| formula | space group | method | remark | magnetic moment [μB per atom] |
|---|---|---|---|---|
| CsCdInTe3 | Cmcm | DFT-r2SCAN | - | 0.00 |
| PtTe2 | P-3m1 | optB86b-vdW | - | 0.00 |
| CaLa2S4 | I-42d | DFT-r2SCAN | - | 0.00 |
| Ga36PN35 | P3m1 | r2SCANh | - | 0.00 |
| YPdGe | Imm2 | DFT-r2SCAN | - | 0.00 |
| Co16Si15As | Fm-3m | DFT-r2SCAN | - | 0.45 |
| Ti3GaC | Pm-3m | DFT-PBEsol | - | 0.00 |
| Ag8Mg3Ga4MoF28 | Pm | DFT-r2SCAN | - | 0.00 |
| Ti3Cu4 | I4/mmm | DFT-PBEsol | the magnetic order is undecided | 0.00 |
| Mg3Ag6Zn | P4mm | DFT-r2SCAN | - | 0.00 |
| Sc3Se2S | Immm | DFT-PBEsol | - | 0.00 |
| Y2IrGe | P21/m | DFT-r2SCAN | - | 0.00 |
| Hf2MnSi2 | C2/m | DFT-r2SCAN | - | 0.00 |
| CoP | Pnma | r2SCAN+rVV10 | - | 0.14 |
| ScZr3C2ON | Pm | DFT-r2SCAN | - | 0.00 |
| Li2HfTeO6 | R3 | r2SCAN+rVV10 | - | 0.00 |
| WO(P2O7) | C2/m | r2SCAN+rVV10 | - | 0.00 |
| Li2MgCdP2 | P-4m2 | HSE06+D3 | - | 0.00 |
| KRhCd3 | Imma | r2SCAN+rVV10 | - | 0.00 |
| GdZn3 | Pnma | DFT-r2SCAN | - | 1.88 |
| Al4SiC4 | P6_3mc | DFT-r2SCAN | - | 0.00 |
| ScCu5Ga7 | Imm2 | DFT-r2SCAN | - | 0.00 |
| LuWO4 | P2/c | DFT-HSE06 | - | 0.00 |
| SrSn4O9 | P321 | DFT-r2SCAN | - | 0.00 |
| chalcopyrite BeSiAs2 | - | rev-vdW-DF2 | - | 0.00 |
| CuMg2InSe4 | Cm | DFT-r2SCAN | - | 0.00 |
| La3Ir2O10 | C2/m | DFT-r2SCAN | - | 0.00 |
| NaSr3Be3(BO3)3F4 | R3m | DFT-r2SCAN | - | 0.00 |
| ScNbC2 | R-3m | r2SCAN+rVV10 | - | 0.00 |
| ThNCl | P4/nmm | r2SCAN+rVV10 | - | 0.00 |
| MoRhP | Pnma | r2SCAN+rVV10 | - | 0.00 |
| RhAsPo | P213 | r2SCAN+rVV10 | - | 0.00 |